First-principles data

Within ωB97M-V//r2SCAN+rVV10, adsorbed SiCl3 on alpha-cristobalite SiO2(101), 4.9 single SiOH/nm² (molecularly adsorbed at 0.61 per nm²) (remark: the same calculation in r2SCAN+rVV10 missed its lab check) is found to have an adsorption energy (negative if bound) of -0.50 eV.
Hf(NMe2)4 adsorbed on hydroxylated monoclinic HfO2(-111), with 2.3 terminal OH, 2.3 bridging OH and 2.3 H2O per nm² (molecularly adsorbed at 0.76 per nm²) was studied in RPA@PBEsol//r2SCAN+rVV10 (remark: not checked against measurements; at best metastable, as a reacted form is lower in r2SCAN+rVV10; a bond of the surface opens), where its adsorption energy (negative if bound) equals -1.28 eV.
Within RPBE-D3//r2SCAN+rVV10, N2/anatase-TiO2(101), clean surface (molecularly adsorbed at 0.86 per nm²) is found to have an adsorption energy (negative if bound) of -0.22 eV.
chd adsorbed on Al-terminated γ-TiAl(110) (chd: 1,3-cyclohexadiene) was studied in rev-vdW-DF2 (remark: this method missed its lab check), where its adsorption energy E_ads (negative = bound) equals -0.65 eV and its formation energy with CH4(g) and H2(g) as reference states equals 5.90 eV.
Ni(tmeda)Cl2 adsorbed on Ni/Si-terminated NiSi(010) (axes b < a < c) (tmeda: tetramethylethylenediamine) was studied in rev-vdW-DF2 (remark: this method missed its lab check; some starts fell apart, so it may be short-lived), where its adsorption energy E_ads (negative = bound) equals -2.97 eV and its formation energy relative to Ni(s), CH4(g), NH3(g), HCl(g) and H2(g) equals 2.13 eV.
CH3C(CH3)NH on Al-terminated Al3Ta(110) was studied in rev-vdW-DF2 (remark: this method missed its lab check), where its adsorption energy E_ads (negative = bound) equals -1.26 eV and its energy of formation from CH4(g), NH3(g) and H2(g) equals 1.86 eV.
Within r2SCAN+rVV10//rev-vdW-DF2, Al(C2H5)Cl2 adsorbed on Al/Ir-terminated IrAl(110) (remark: the same calculation in rev-vdW-DF2 missed its lab check) is found to have an adsorption energy E_ads (negative = bound) of -2.27 eV and a formation energy relative to Al(s), CH4(g), HCl(g) and H2(g) of -2.93 eV.
Ga(NMe2)3 adsorbed on hydroxylated wurtzite ZnO(10-10), with 3.0 terminal OH, 3.0 bridging OH and 3.0 H2O per nm² (molecularly adsorbed at 0.75 per nm²) was studied in ωB97M-V//r2SCAN+rVV10 (remark: not checked against measurements; counts from the monomer, though the vapour can be largely dimers; at best metastable, as a reacted form is lower in r2SCAN+rVV10; a bond of the surface opens), where its adsorption energy (negative if bound) equals -1.59 eV.
atomically adsorbed chlorine on bare β-Ga2O3(010) (at an adsorbate coverage of 0.73 per square nanometre) was studied in r2SCAN+rVV10 (remark: not checked against measurements; the gap nearly closes, so it's sensitive to the cell and method; the surface is metastable, as it has a lower form), where its adsorption energy (negative if bound) equals -2.77 eV and its ΔE_ads relative to ½ Cl2(g) equals -1.46 eV.
atomic Cl adsorbed on Al/Sc-terminated Al3Sc(111) precovered with 8.6 Cl per nm² (slab cell with a surface area of 1.16 nm²) was studied in r2SCAN+rVV10//rev-vdW-DF2 (remark: the same calculation in rev-vdW-DF2 missed its lab check on clean surfaces), where its adsorption energy E_ads (negative = bound) equals -3.70 eV and its change in adsorption energy relative to the clean surface (positive = weaker binding) equals 0.37 eV.
F adatom on Rh(111) precovered with 6.0 N atoms per nm² (slab cell with a surface area of 1.01 nm²) was studied in RPBE//rev-vdW-DF2 (remark: the same calculation in rev-vdW-DF2 missed its lab check on clean surfaces; the layer has a lower arrangement that the search missed), where its adsorption energy E_ads (negative = bound) equals -3.03 eV and its change in adsorption energy relative to the clean surface (positive = weaker binding) equals 0.19 eV.
Ru(CO)4 on Al-terminated RuAl(100) was studied in RPBE//rev-vdW-DF2 (remark: the same calculation in rev-vdW-DF2 missed its lab check), where its adsorption energy E_ads (negative = bound) equals -1.97 eV and its formation energy relative to Ru(s), CH4(g), H2O(g) and H2(g) equals 6.88 eV.
Within HSE06-D3//r2SCAN+rVV10, CF on a free-standing MoS2 monolayer (molecularly adsorbed at 0.72 per nm²) (remark: not checked against measurements) is found to have an adsorption energy (negative if bound) of -0.49 eV.
Within vdW-DF2, SiPh(OMe)3 adsorbed on TiN(111), with a full layer of NH in the places of the next N (molecularly adsorbed at 0.68 per nm²) (remark: not checked against measurements; an idealized termination) is found to have an adsorption energy (negative if bound) of -0.81 eV.
Within rev-vdW-DF2//r2SCAN+rVV10, Ti(NMe2)4 adsorbed on β-Si3N4(0001) with 6.0 NH2 and 6.0 NH per nm² (molecularly adsorbed at 0.67 per nm²) (remark: not checked against measurements) is found to have an adsorption energy (negative if bound) of -0.71 eV.
Within HSE06-D3//r2SCAN+rVV10, ZnEt2 adsorbed on bare bixbyite Y2O3(111) (molecularly adsorbed at 0.52 per nm²) (remark: not checked against measurements) is found to have an adsorption energy (negative if bound) of -2.01 eV.
Within rev-vdW-DF2, SiMe3(OEt) adsorbed on bare Mo(110) (coverage 0.89 per nm², intact) (remark: the same calculation in r2SCAN+rVV10 missed its lab check) is found to have an adsorption energy (negative if bound) of -0.93 eV.
CO2 adsorbed on the Ru(0001) surface precovered with 5.9 × 10^14 O atoms/cm² (slab cell with a surface area of 1.02 nm²) was studied in optB88-vdW//rev-vdW-DF2 (remark: the same calculation in rev-vdW-DF2 missed its lab check on clean surfaces), where its adsorption energy E_ads (negative = bound) equals -0.39 eV.
TaCl5 adsorbed on Si(100)-(2×1), with one Cl on each dimer atom (coverage 0.85 per nm², intact) was studied in rev-vdW-DF2//r2SCAN+rVV10 (remark: not checked against measurements), where its adsorption energy (negative if bound) equals -0.32 eV.
Within r2SCAN+rVV10, GaCl3 on the fluorinated (111) surface of bixbyite In2O3 carrying 10.1 F atoms per nm² (molecularly adsorbed at 0.56 per nm²) (remark: not checked against measurements; one of several forms of this termination; counts from the monomer, though the vapour can be largely dimers; a bond of the surface opens) is found to have an adsorption energy (negative if bound) of -2.17 eV.
Al(N(CH3)2)2(iPr-amd) adsorbed on Al-terminated θ-CuAl2(001) (iPr-amd: N,N'-diisopropylacetamidinate) was studied in r2SCAN+rVV10//rev-vdW-DF2 (remark: the same calculation in rev-vdW-DF2 missed its lab check), where its adsorption energy E_ads (negative = bound) equals -2.43 eV and its formation energy relative to Al(s), CH4(g), NH3(g) and H2(g) equals 7.71 eV.
H2S adsorbed on fluorinated rutile SnO2(110), with 4.7 terminal F and 4.7 bridging F per nm² (coverage 0.78 per nm², intact) was studied in ωB97M-V//r2SCAN+rVV10 (remark: not checked against measurements; depends on the slab's thickness), where its adsorption energy (negative if bound) equals -0.32 eV.
adsorbed Mo(CO)6 on bare Ni(111) (molecularly adsorbed at 1.20 per nm²) was studied in vdW-DF2 (remark: the same calculation in r2SCAN+rVV10 missed its lab check; at best metastable, as a reacted form is lower in r2SCAN+rVV10), where its adsorption energy (negative if bound) equals -0.53 eV.
SiMe4 adsorbed on amorphous InGaZnO4 with 6.9 OH per nm² (molecularly adsorbed at 0.86 per nm²) was studied in RPBE-D3//r2SCAN+rVV10 (remark: not checked against measurements; one small patch, and a learned potential made the glass; the surface is metastable, as it has a lower form), where its adsorption energy (negative if bound) equals -0.64 eV.